Q: What does HSE06 give for Mo in an interstitial position in monoclinic hafnia (charge +2, spin 1, about Ci symmetry, nucleus: Mo with 6 O at 2.05 to 2.37 Å and 2 Hf at 2.56 Å, part of the defect and with the most spin) (remark: transition-metal guests' couplings missed their lab check; the ground state is unsure; the orbital term is left out, and may be large)?
A: The ⁹⁵Mo hyperfine A-tensor eigenvalue with the smallest absolute value is 43.6 MHz, the ⁹⁵Mo HFC tensor principal component (intermediate in magnitude) is 62.8 MHz, the principal value of A(⁹⁵Mo) largest in magnitude is 90.8 MHz and the ⁹⁵Mo Fermi-contact coupling A_FC (core-polarization part) is 15.1 MHz.